First-principles data

formula; space group; case; theory; remark; result
Ga3AlO6; #8; under uniaxial strain of -1% in the [010] direction; PET-MAD-S 1.6+D3(BJ) (machine-learned potential); -; "energy relative to the unstrained cell 0.990 meV/atom; uniaxial stress, positive in tension -3.122 GPa"
Na2O; Fm-3m; +3% shear strain between [001] and [110]; PBEsol; -; "energy relative to the unstrained cell 1.017 meV/atom; shear stress 0.774 GPa"
InGaN2; P3m1; +1.2% uniaxial strain along [1-100]; GFN1-xTB (tight binding); -; "energy relative to the unstrained cell 0.688 meV/atom; uniaxial stress, positive in tension 1.232 GPa"
3C-SiC; #216; under uniaxial strain of +2.4% in the [110] direction; r2SCAN; -; "energy relative to the unstrained cell 8.636 meV/atom; uniaxial stress, positive in tension 11.05 GPa"
Bi3Sb3Se2STe6; -; sheet, +1.5% uniaxial strain in its plane, at right angles to a shortest lattice vector; PET-OMAD-S (machine-learned potential); -; "energy relative to the unstrained cell 0.790 meV/atom; uniaxial stress, positive in tension 0.545 N/m"
CoNiSi4; P4/nmm; +5.4% shear strain between [001] and [100]; GFN1-xTB (tight binding); -; "energy relative to the unstrained cell 4.055 meV/atom; shear stress 1.726 GPa"
SrCu2O2; #141; (001) biaxial strain, ε = +1.6%; rigid-ion Morse (force field); doubtful: it relaxed to a cell whose proportions differ from the given one's by over 8%; "energy relative to the unstrained cell 1.959 meV/atom; mean in-plane stress, positive in tension 1.374 GPa"
trirutile-type Li2TiF6; -; under uniaxial strain of -1.5% in the [100] direction; SevenNet-l3i5 (machine-learned potential); -; "energy relative to the unstrained cell 0.469 meV/atom; uniaxial stress, positive in tension -0.886 GPa"
Pb3ZrTi2O9; #25; (001) biaxial strain, ε = -0.8%; PET-OMat-S (machine-learned potential); -; "energy relative to the unstrained cell 0.513 meV/atom; mean in-plane stress, positive in tension -0.721 GPa"
W3Mo; #166; (11-20) biaxial strain, ε = +1.2%; EAM (force field); -; "energy relative to the unstrained cell 7.303 meV/atom; mean in-plane stress, positive in tension 5.998 GPa"
Mo3SnS8; #25; (010) biaxial strain, ε = +1.2%; PBE+D3(BJ); -; "energy relative to the unstrained cell 3.368 meV/atom; mean in-plane stress, positive in tension 2.510 GPa"
ZrNiSi2; #31; (100) biaxial strain, ε = -0.75%; SevenNet-0 (machine-learned potential); -; "energy relative to the unstrained cell 0.812 meV/atom; mean in-plane stress, positive in tension -1.253 GPa"
Mg2SnSiO6; #146; under uniaxial strain of +2.4% in the [0001] direction; PBE; -; "energy relative to the unstrained cell 4.058 meV/atom; uniaxial stress, positive in tension 5.451 GPa"
Ti3Al; P63/mmc; +0.5% uniaxial strain along [0001]; r2SCAN+rVV10; -; "energy relative to the unstrained cell 0.264 meV/atom; uniaxial stress, positive in tension 0.965 GPa"
Sc3GaN4; R-3m; -1.2% biaxial strain in the (0001) plane; PBEsol; -; "energy relative to the unstrained cell 5.171 meV/atom; mean in-plane stress, positive in tension -6.303 GPa"
SnGe3Te4; #8; (001) biaxial strain, ε = +2.4%; PBEsol; -; "energy relative to the unstrained cell 6.186 meV/atom; mean in-plane stress, positive in tension 1.517 GPa"
Ta3VO10; Pm; -1% uniaxial strain along [100]; PET-OMat-S (machine-learned potential); -; "energy relative to the unstrained cell 1.210 meV/atom; uniaxial stress, positive in tension -3.585 GPa"
Tl-2201 (Tl2Ba2CuO6); #139; (100) biaxial strain, ε = +1.5%; PET-OMAD-S (machine-learned potential); -; "energy relative to the unstrained cell 2.950 meV/atom; mean in-plane stress, positive in tension 1.956 GPa"
CeNi4Cd; #216; under uniaxial strain of -1.5% in the [001] direction; PBE; -; "energy relative to the unstrained cell 1.132 meV/atom; uniaxial stress, positive in tension -1.618 GPa"
SnSb2Se2Te2; -; sheet, +3.2% uniaxial strain along a shortest lattice vector, other dimensions held; r2SCAN; -; "energy relative to the unstrained cell 5.641 meV/atom; uniaxial stress, positive in tension 2.613 N/m"
CuPt-ordered In2PAs; -; (0001) biaxial strain, ε = +2%; MACE-MPA-0 (machine-learned potential); -; "energy relative to the unstrained cell 7.958 meV/atom; mean in-plane stress, positive in tension 2.211 GPa"
Al4As3Sb; #25; (100) biaxial strain, ε = -1.6%; PET-MAD-S 1.6 (machine-learned potential); -; "energy relative to the unstrained cell 5.111 meV/atom; mean in-plane stress, positive in tension -2.139 GPa"
Cd4TeS3; #215; under uniaxial strain of +1.6% in the [111] direction; Stillinger-Weber (force field); -; "energy relative to the unstrained cell 1.995 meV/atom; uniaxial stress, positive in tension 1.485 GPa"
Si3GeN4SeO; #1; (100) biaxial strain, ε = -1.5%; PBEsol; -; "energy relative to the unstrained cell 5.992 meV/atom; mean in-plane stress, positive in tension -5.012 GPa"